* SrCa5Ge2O2 [I4/mmm]: r2SCANh (remark: doubtful: the cell and its end members may not have kept one structure) energy of mixing from Ca3GeO and Sr3GeO in the Pm-3m structure 15.83 meV/atom